DFT results

With RPA, on RPBE's structures, we obtain for the (0001) face of hexagonal Ba5Ga5Pb in P-6m2, #187 a ΔE_ads of CO at the RPA level of -0.39 eV.
With r2SCAN, we obtain for a neutral Pt vacancy in Ca2Pt2Zn in Immm (Pt-rich) an energy of formation of 2.50 eV.